{"formula": "Ta2Nb3Ni17TlSb2", "sg": "No. 123", "xc": "DFT-r2SCAN", "compression modulus [GPa]": 103}
{"formula": "ThOs4Sb12", "sg": "No. 204", "xc": "r2SCAN+rVV10", "compression modulus [GPa]": 118}
{"formula": "β-TeO2", "sg": "Pbca", "xc": "r2SCAN+D4", "compression modulus [GPa]": 35, "expt.": "bulk modulus 51.3 GPa (orthorhombic)"}
{"formula": "MgPdSi", "sg": "No. 62", "xc": "DFT-r2SCAN", "compression modulus [GPa]": 114}
{"formula": "Sr6Zn2As2Se5", "sg": "No. 166", "xc": "r2SCAN+rVV10", "compression modulus [GPa]": 51}
{"formula": "K3ScTe3", "sg": "No. 12", "xc": "r2SCAN+rVV10", "compression modulus [GPa]": 16}
{"formula": "monoclinic MnSb2S4", "sg": "No. 12", "xc": "r2SCAN+rVV10", "compression modulus [GPa]": 29}
{"formula": "Ta4WNi15", "sg": "I4/m", "xc": "DFT-r2SCAN", "compression modulus [GPa]": 250}
{"formula": "Sr8O7", "sg": "No. 123", "xc": "r2SCAN+rVV10", "compression modulus [GPa]": 78}
{"formula": "GeSi4C5", "sg": "No. 82", "xc": "DFT-r2SCAN", "compression modulus [GPa]": 220}
{"formula": "KLa3PdPtTe3", "sg": "No. 164", "xc": "r2SCAN+rVV10", "compression modulus [GPa]": 46}
{"formula": "ScAlZr2N2", "sg": "No. 194", "xc": "DFT-r2SCAN", "compression modulus [GPa]": 164}
{"formula": "KBaScPoO6", "sg": "F-43m", "xc": "DFT-r2SCAN", "compression modulus [GPa]": 133}
{"formula": "Li2B3C3", "sg": "No. 193", "xc": "DFT-PBEsol", "compression modulus [GPa]": 135}
{"formula": "Li5Be2Mo8Si14N32", "sg": "No. 164", "xc": "r2SCAN+rVV10", "compression modulus [GPa]": 145}
{"formula": "Ni4Ga3Ge4", "sg": "No. 166", "xc": "DFT (LDA)", "compression modulus [GPa]": 139}
{"formula": "αII-VO(PO4)", "xc": "DFT-r2SCAN", "compression modulus [GPa]": 45}
{"formula": "KZrBi", "sg": "No. 139", "xc": "r2SCAN+rVV10", "compression modulus [GPa]": 32}
{"formula": "Ba6Mg20In3", "sg": "R-3m", "xc": "DFT-r2SCAN", "compression modulus [GPa]": 28}
{"formula": "Fe4Ni5Al10", "sg": "No. 87", "xc": "DFT-r2SCAN", "compression modulus [GPa]": 141}
{"formula": "Cs2Ba2Te3", "sg": "No. 166", "xc": "r2SCAN+rVV10", "compression modulus [GPa]": 20}
{"formula": "K2La5In2Te6", "sg": "No. 164", "xc": "r2SCAN+rVV10", "compression modulus [GPa]": 39}
{"formula": "ScHfN2", "sg": "No. 129", "xc": "DFT-r2SCAN", "compression modulus [GPa]": 248}
{"formula": "CoNi4Sb4Te", "sg": "Cmcm", "xc": "DFT-r2SCAN", "compression modulus [GPa]": 114}